{"compound": "Ca3Pd", "system": "(010) film, about 10 Å thick, with Ba for the outermost Ca", "method": "DFT (r2SCAN)", "DOS within ~0.2 eV of E_F [states/eV per atom]": 0.825}
{"compound": "GaIn4Te5", "space_group": "Immm, orthorhombic", "system": "(100) surface, 8.6 Å thick", "method": "HISS", "DOS within ~0.2 eV of E_F [states/eV per atom]": 0.272}
{"compound": "Ni2YMgSi2", "space_group": "P-3m1, trigonal", "system": "(10-10) surface, 13.9 Å thick", "method": "vdW-DF-cx", "DOS within ~0.2 eV of E_F [states/eV per atom]": 0.610}
{"compound": "CuSr2", "space_group": "C2/m, monoclinic", "system": "(010) surface, 4.3 Å thick", "method": "DFT-PBEsol", "remark": "doubtful", "DOS within ~0.2 eV of E_F [states/eV per atom]": 0.771}